DFT results

compound  system  theory  remark  result
bare m-HfO2(-111)  reaction CCTBA → CO* + C11H10Co2O5* (dissociative adsorption), 1.31 nm² slab cell  HSE06-D3(BJ)//r2SCAN+rVV10  r2SCAN+rVV10 missed its lab check on barriers; a higher saddle may lie on the way; a lower path may exist; its electronic state is in doubt  activation energy for the back reaction 1.09 eV
pristine GaP(110) surface  etch step *Ga + *PH2 + HBr(g) → *Ga-Br + PH3(g) (HBr turning PH2 into PH3; once the site has reacted with 2 HBr), lateral cell area of 1.25 nm²  r2SCAN+rVV10  not checked against measurements; a higher saddle may lie on the way; the saddle covers only a later part of the step; the saddle covers only part of the step  barrier for the reverse step, starting from the adsorbed products 0.71 eV
(100) surface of Si0.5Ge0.5 in the 2×1 reconstruction with one Cl at each end of every dimer  etch step (*Si)SiCl3 → *SiCl + SiCl2(g) (SiCl2 leaving; once the site has reacted with 2 Cl2), Si with initial-state bonds to Cl at 2.05, 2.05 and 2.06 Å and to Si at 2.46 Å, 2.06 Å and 2.46 Å bonds cleaving, in a 1.22 nm² cell  rev-vdW-DF2//r2SCAN+rVV10  r2SCAN+rVV10 missed its lab check on barriers; includes the strain of a crowded layer; may include the relief of strain in an etched pit; one random arrangement of the alloy  ΔE‡_rev (adsorbed products → TS) 0.07 eV
Ga dangling bond back-bonded to three N atoms near the HfO2/GaN(0001) interface  0.7 Å into the GaN from interface 1, the Ga face, (0001), of GaN against HfO2, total charge 0, reaction: Ga• + NH3 → Ga-NH2 + H  r2SCAN+rVV10  one path at one site in one model; the released atom ends up bonded, not free; the products have a lower arrangement; the end differs between HSE06 and r2SCAN; not checked against measurements  barrier height for the reverse reaction 0.35 eV